DFT results

Within GGA-PBEsol, a neutral H vacancy defect (Va<sub>H</sub>) in V<sub>2</sub>H (I4<sub>1</sub>/amd) (24-atom simulation cell, V-rich chemical potentials) is found to have a defect formation enthalpy ΔH<sub>f</sub> of 0.2 eV.